At the r²SCAN level, an O atom (neighbours Zn at 1.87 Å (which has 3 O), Zn at 1.89 Å (4 O), Zn at 1.89 Å (4 O), Zn at 2.20 Å (5 O); 3.66 Å from the defect) at an O vacancy (charge +2; the missing O was bonded to 4 Zn; nearest metals Zn at 2.3 Å, Zn at 2.4 Å, Zn at 2.6 Å, Zn at 3.3 Å and Zn at 3.4 Å) in amorphous Ga-Zn mixed oxide with a molar Ga-to-Zn ratio of 1:5 (remark: such values missed their lab check; a learned potential made the glass) shows an electric quadrupole coupling constant C_Q of the O-17 nucleus of 3.41 MHz and a quadrupolar asymmetry parameter η_Q of 0.36.

According to PBEsol + Landauer transport, the Σ83 (119)[1-10] symmetric tilt grain boundary in rock-salt TiC (remark: the same calculation in r2SCAN missed its lab check on pure metals' clean boundaries; a lower structure may exist) has an AR of 8.21 fΩ m², a mean electron reflectivity of 71.6 % and a Landauer G/A of 0.08723 ×10¹⁵ S/m².

At the PBEsol on r2SCAN+rVV10 geometries level, a free-standing (100) film of 8 cation layers cut from tetragonal (P42/nmc) Hf0.5Zr0.5O2 (indexed on a 3.6 × 3.6 × 5.2 Å cell, Hf and Zr in alternate planes, with 3 HF taken up on each face per 37 Å² cell) (remark: not checked against measurements; it may have no barrier to the lower form; only metastable) shows a surface energy per unit area (mean of both faces, relative to the crystal and free HF at 0 K) of -0.84 J m-2 and a formation energy relative to monoclinic P21/c bulk and gas-phase HF at 0 K of -137.5 meV per cation.

According to r2SCAN+rVV10, the etch step (*O)2SiF2 + HF(g) + NH3(g) → (*O)SiF3 + *OH + NH3(g) (HF breaking the Si-O back bond, with NH3 as the proton's relay; once the site has reacted with 2 HF) on α-quartz SiO2(0001) (bare, siloxane-bridged surface, no silanols) (1.44 nm² surface cell) (remark: the saddle covers only a later part of the step) has a Δμ_⊥ per cell (initial surface → TS, outward positive) of 0.46 e Å.